According to r²SCAN, Sn₄NiCo in P4/mmm has a volume of 19.6 Å³ per atom.

According to r²SCAN, L10 Ni2FeGa in I4/mmm has a mean Bader basin volume (Ni) of 12.0 Å³, a mean Bader basin volume (Fe) of 10.7 Å³ and a mean Bader basin volume (Ga) of 12.0 Å³.

At the r2SCAN with spin–orbit coupling level, In2S3 in C2/m shows a valence spin splitting of 0.00 meV, a valence spin splitting coefficient α of 0.00 eV Å, a conduction spin splitting of 0.00 meV and a conduction spin splitting coefficient α of 0.00 eV Å.

According to r2SCAN+U, PaAlCoO₆ in P312 has a volume of 10.8 Å³ per atom.

According to r2SCAN+rVV10, ZrMnBa₂S₅ in Cmc2₁ has a largest spin moment within a sphere of 4.01 μB and a best other order less best altermagnet of -49 meV per magnetic atom.

According to r²SCAN, Ca3Au6Zn5 in Pmmn has a plasma frequency of 4.33 eV, a rms Fermi velocity of 6.10 ×10⁵ m/s, a resistivity times mean free path of 17.3 ×10⁻¹⁶ Ω m², a lowest plasma frequency of 3.16 eV, a highest plasma frequency of 5.38 eV and a resistivity times mean free path along best axis of 11.7 ×10⁻¹⁶ Ω m².

According to r2SCAN+rVV10, Bi₂WY₆ in P6̄2m has a net magnetic moment of 0.07 μB per atom.

According to r2SCAN+U, WOF₃ in P2₁2₁2₁ has a bulk modulus of 37 GPa.

At the r2SCAN+rVV10 level, CaNTe in P21/c shows a gap slope with pressure of -134 meV/GPa, a calculated gap slope with log volume of 2.98 eV, a calculated least direct gap slope with log volume of 2.92 eV and a hydrostatic bulk modulus of 22.2 GPa.

At the r²SCAN level, Ni₄MnSc in F4̄3m shows a shear modulus of 76.6 GPa, a Young's modulus of 199 GPa, a Poisson ratio of 0.30, a density of 7.30 g/cm³, a hydrostatic bulk modulus of 164 GPa and a universal anisotropy index of 0.13.

At the r²SCAN level, Mg₆Y₃Ca in P2₁/m shows a volume of 27.3 Å³ per atom.

According to r2SCAN+U+rVV10, Tl3AgMn2Br9 in P-3m1 has a site moments (Ag) of -0.15 μB and a site moments (Mn) of 4.36 μB.